Calculations on AlB6N4P3 (space group R3m) ((0001) biaxial strain, ε = -1.5%) with DFT (r2SCAN) yield an a of 2.902 Å, a unit-cell edge length c of 51.03 Å, a density ρ of 3.222 g/cm3, a mean nearest-neighbor separation of 1.668 Å, a shortest B nearest-neighbour distance of 1.535 Å and a d_max from B to its first coordination shell of 1.959 Å.
Calculations on Zr3AgZn2 (space group P4/mmm) with DFT-PBEsol (remark: doubtful: the cells may differ in a second way, such as a distortion that only some of them made, so their differences needn't come from the stated change) yield an a of 3.086 Å, a unit-cell edge length c of 11.51 Å and a mean nearest-neighbor separation of 2.877 Å.